First-principles data

1. PdNi (P-6m2), under biaxial strain of +2.25% in the (10-10) plane: MEAM (force field) average volume per atom 13.5 Å³ per atom
2. InGaAsP (R3m): LDA formation energy -0.23 eV atom⁻¹
3. WMoGe2Si2 (P4mm), +1% uniaxial strain along [110], other dimensions held: PBE calculated band-gap energy 0.00 eV
4. K<sub>2</sub>BiNbO<sub>6</sub> (P4/mmm), at 10 GPa: PBEsol average volume per atom 12.8 Å³ per atom